Computed values

When the reaction O-H* + MoO2Cl2 → O-MoO2Cl* + HCl at a full inhibitor layer of trimethoxy(propyl)silane (bound by Si(nPr)(OMe)3 + H* → SiC5H13O2* + CH4O; 2.8 per nm²) on a-SiO2 (4.1 OH/nm²) (1.45 nm² cell, gas at 10 Pa) is calculated with transition-state theory on HSE06-D3(BJ)//r2SCAN+rVV10 (remark: not checked against measurements; one patch of a glass that a learned potential made; the slab has a lower form; with estimated vibrations), the Arrhenius activation energy of the reaction from the adsorbed state at 400 °C is 1.37 eV, the log10 of the first-order rate constant for reaction of the adsorbed species, in s⁻¹, at 400 °C is 1.1, the log10 of the reverse rate constant in s⁻¹ at 400 °C is 12.4 and the log10 of the reaction probability at 400 °C is -12.9.
When the reaction O-H* + HfCp(OMe)3 → O-Hf(C5H5)(OMe)2* + MeOH (HfCp(OMe)3 = (cyclopentadienyl)trimethoxohafnium) on β-Si3N4(0001) surface terminated with 6.0 OH nm⁻² and 6.0 NH nm⁻² (1.50 nm² cell, gas at 10 Pa) is calculated with transition-state theory on optB88-vdW//r2SCAN+rVV10 (remark: r2SCAN+rVV10 missed its lab check on sticking probabilities; the slab has a lower form), the Arrhenius activation energy of the reaction from the adsorbed state at 250 °C is 0.25 eV, the log10 of the first-order rate constant for reaction of the adsorbed species, in s⁻¹, at 250 °C is 10.7, the log10 of the reverse rate constant in s⁻¹ at 250 °C is 7.3 and the log10 of the reaction probability at 250 °C is 0.0.